We ran r2SCAN on migration of the nickel interstitial in bixbyite Y2O3 (doubly positive, unpaired electrons: 2) and found that its migration barrier (in all three dimensions) is 1.17 eV.